Simulation summary

## NbCo$_4$Al$_5$ (P4/mmm, no. 123), (110) surface plane, film thickness 6.0 Å
MS1 results
near-Fermi-level density of states (DOS, window half-width ≈ 0.2 eV): 0.804 states/eV per atom